amorphous form of InGaZnO₄, Zn atom (with a share of the trapped electrons; neighbours O at 1.94, 1.99 and 1.99 Å; nearest metal In at 2.58 Å; 2.2 Å from the defect) at an O vacancy holding one H (charge -1; as H on metal; the missing O was bonded to 1 In and 3 Zn; nearest metals In at 1.4 Å, Zn at 2.2 Å, Zn at 2.4 Å, Zn at 3.0 Å and In at 3.2 Å) | DFT (r2SCAN) (remark: a learned potential made the glass; metals trap two of the electrons, and in HSE06 such forms are almost never as stable as charge +1; includes a lasting rearrangement of the glass) | change in atomic-sphere s occupancy Δn_s (same atom, with the defect minus without) 0.06
amorphous In-Ga-Zn oxide (In:Ga:Zn = 1:3:2), Ga atom (with a share of the trapped electrons; neighbours O at 1.88, 1.89 and 1.95 Å; nearest metal Ga at 2.57 Å; 1.76 Å from the defect) at an O vacancy (charge 0; the missing O was bonded to 2 Ga and 1 Zn; nearest metals Ga at 1.5 Å, Ga at 1.8 Å, Zn at 2.7 Å, Ga at 3.4 Å and Zn at 3.5 Å) | DFT (r2SCAN) (remark: a learned potential made the glass) | change in atomic-sphere s occupancy Δn_s (same atom, with the defect minus without) 0.09
In-Ga-Zn oxide (amorphous, 1:1:4 metal atomic ratio), In atom (with a share of the trapped electrons; neighbours O at 2.08, 2.18, 2.20 and 2.32 Å; nearest metal Zn at 3.10 Å; 3.29 Å from the defect) at an O vacancy holding one H (charge -1; as H on metal; the missing O was bonded to 4 Zn; nearest metals Zn at 1.9 Å, Zn at 2.1 Å, Zn at 2.1 Å, Zn at 2.8 Å and Zn at 3.0 Å) | DFT (r2SCAN) (remark: a learned potential made the glass; it may ionize in a larger cell; metals trap two of the electrons, and in HSE06 such forms are almost never as stable as charge +1) | change in atomic-sphere s occupancy Δn_s (same atom, with the defect minus without) 0.05
amorphous gallium-zinc oxide (1:1 Ga:Zn), Ga atom (with a share of the trapped electrons; neighbours O at 1.86, 1.87 and 1.88 Å; nearest metal Ga at 2.51 Å; 1.59 Å from the defect) at an O vacancy (charge 0; the missing O was bonded to 2 Ga and 2 Zn; nearest metals Ga at 1.4 Å, Ga at 1.6 Å, Zn at 2.3 Å, Zn at 2.8 Å and Zn at 2.9 Å) | DFT (r2SCAN) (remark: a learned potential made the glass) | change in atomic-sphere s occupancy Δn_s (same atom, with the defect minus without) 0.07
amorphous In-Ga-Zn oxide (In:Ga:Zn = 1:4:1), In atom (with a share of the trapped electrons; neighbours O at 2.08, 2.16, 2.35 and 2.42 Å; nearest metal Ga at 2.67 Å; 1.68 Å from the defect) at an O vacancy (charge 0; the missing O was bonded to 1 In and 1 Ga; nearest metals Ga at 1.6 Å, In at 1.7 Å, Ga at 2.8 Å, Zn at 3.0 Å and Ga at 3.7 Å) | DFT (r2SCAN) (remark: a learned potential made the glass) | change in atomic-sphere s occupancy Δn_s (same atom, with the defect minus without) 0.10
In-Ga-Zn oxide (amorphous, 2:1:1 metal atomic ratio), Ga atom (with a share of the trapped electrons; neighbours O at 1.84, 1.98 and 2.01 Å; nearest metal Zn at 2.45 Å; 1.68 Å from the defect) at an O vacancy (charge 0; the missing O was bonded to 1 In, 1 Ga and 1 Zn; nearest metals Zn at 1.5 Å, Ga at 1.7 Å, In at 2.1 Å, Ga at 2.9 Å and Zn at 3.5 Å) | DFT (r2SCAN) (remark: a learned potential made the glass) | change in atomic-sphere s occupancy Δn_s (same atom, with the defect minus without) 0.09
In-Ga-Zn oxide (amorphous, 10:1:1 metal atomic ratio), In atom (with a share of the trapped electrons; neighbours O at 2.08, 2.16, 2.30 and 2.34 Å; nearest metal Ga at 3.25 Å; 1.74 Å from the defect) at an O vacancy (charge 0; the missing O was bonded to 4 In; nearest metals In at 1.7 Å, In at 2.3 Å, In at 2.6 Å, In at 2.7 Å and Ga at 3.4 Å) | DFT (r2SCAN) (remark: a learned potential made the glass; it may ionize in a larger cell) | change in atomic-sphere s occupancy Δn_s (same atom, with the defect minus without) 0.11
In-Ga-Zn oxide (amorphous, 4:2:3 metal atomic ratio), In atom (with a share of the trapped electrons; neighbours O at 2.08, 2.13, 2.23 and 2.52 Å; nearest metal Ga at 2.69 Å; 1.69 Å from the defect) at an O vacancy (charge 0; the missing O was bonded to 1 In, 1 Ga and 1 Zn; nearest metals Ga at 1.5 Å, In at 1.7 Å, Zn at 2.3 Å, In at 3.2 Å and Zn at 3.4 Å) | DFT (r2SCAN) (remark: a learned potential made the glass) | change in atomic-sphere s occupancy Δn_s (same atom, with the defect minus without) 0.11
amorphous form of Ga₂O₃, Ga atom (with a share of the trapped electrons; neighbours O at 1.96, 1.98, 2.01 and 2.16 Å; nearest metal Ga at 2.49 Å; 2.76 Å from the defect) at interstitial H (charge -1; as a hydroxyl; nearest metals Ga at 2.6 Å, Ga at 2.6 Å, Ga at 2.8 Å, Ga at 2.8 Å and Ga at 2.9 Å) | DFT (r2SCAN) (remark: a learned potential made the glass; metals trap two of the electrons, and in HSE06 such forms are almost never as stable as charge +1) | change in atomic-sphere s occupancy Δn_s (same atom, with the defect minus without) 0.06
In-Ga-Zn oxide (amorphous, 1:3:6 metal atomic ratio), Zn atom (with a share of the trapped electrons; neighbours O at 1.91 and 1.97 Å; nearest metal In at 2.61 Å; 3.76 Å from the defect) at interstitial H (charge -1; as a hydroxyl; nearest metals Zn at 2.4 Å, Zn at 2.4 Å, Zn at 2.6 Å, Ga at 2.7 Å and Ga at 2.8 Å) | DFT (r2SCAN) (remark: a learned potential made the glass; metals trap two of the electrons, and in HSE06 such forms are almost never as stable as charge +1; includes a lasting rearrangement of the glass) | change in atomic-sphere s occupancy Δn_s (same atom, with the defect minus without) 0.06
In-Ga-Zn oxide (amorphous, 3:1:2 metal atomic ratio), In atom (with a share of the trapped electrons; neighbours O at 2.09, 2.17, 2.31, 2.42 and 2.45 Å; nearest metal In at 3.03 Å; 1.65 Å from the defect) at an O vacancy (charge 0; the missing O was bonded to 2 In and 1 Ga; nearest metals In at 1.5 Å, In at 1.6 Å, Ga at 2.9 Å, Ga at 3.1 Å and In at 3.4 Å) | DFT (r2SCAN) (remark: a learned potential made the glass; it may ionize in a larger cell; includes a lasting rearrangement of the glass) | change in atomic-sphere s occupancy Δn_s (same atom, with the defect minus without) 0.07
amorphous In-Ga-Zn oxide (In:Ga:Zn = 1:2:1), Ga atom (with a share of the trapped electrons; neighbours O at 1.89, 1.91 and 2.00 Å; nearest metal In at 2.76 Å; 1.65 Å from the defect) at an O vacancy (charge 0; the missing O was bonded to 1 In, 2 Ga and 1 Zn; nearest metals Ga at 1.6 Å, In at 1.7 Å, Ga at 2.5 Å, Zn at 2.6 Å and In at 3.8 Å) | DFT (r2SCAN) (remark: a learned potential made the glass) | change in atomic-sphere s occupancy Δn_s (same atom, with the defect minus without) 0.10